Calculated properties

thermal ALD of TiSi2 on Si/Ti-terminated C54-TiSi2(131) (axes a < b < c) from Ti(N(CH3)2)2Cl2, then SiH2I2, doses: 10 Pa for 2 s then 100 Pa for 10 s, with 5 s purges by a mean-field microkinetic model on RPBE//rev-vdW-DF2 (worse than guessing on published processes) (remark: this model missed its lab check; growth from the precursor alone may be false; the model has no sink for the precursor's carbon, so any that stays limits growth; some by-products' volatility is assumed; saturation is unsure, as dense layers rebuild the surface; no growth of TiSi2, with solid SiC favoured; that may be false, as this functional puts deposition too far uphill) → net per-cycle Si growth at 100 °C 0.00 atoms/nm², net per-cycle Ti growth at 100 °C 0.00 atoms/nm²
thermal ALD of TiSi on Si-terminated TiSi(210) (axes b < c < a) from Ti(C6H6)2, then SiH3N(CH3)2, doses: 10 Pa for 2 s then 100 Pa for 10 s, with 5 s purges by a mean-field microkinetic model on r2SCAN+rVV10//rev-vdW-DF2 (worse than guessing on published processes) (remark: this model missed its lab check; the model has no sink for the precursor's carbon, so any that stays limits growth; no growth of TiSi, with solid C favoured; that may be false, as this functional puts deposition too far uphill) → net per-cycle Si growth at 400 °C 0.00 atoms/nm², net per-cycle Ti growth at 400 °C 0.00 atoms/nm²